Simulation summary

Within DFT (r2SCAN), the scandium zinc arsenide Sc6ZnAs2 (space group P-62m, no. 189) is found to have a plasma frequency of 1.86 eV, a Fermi velocity v_F (rms) of 2.51 ×10⁵ m/s, a resistivity–mean free path product (ρλ) of 38.7 ×10⁻¹⁶ Ω m², a minimum plasma energy ħω_p of 1.52 eV, a largest principal value of ω_p of 2.39 eV and a ρ × λ (best axis) of 24.3 ×10⁻¹⁶ Ω m².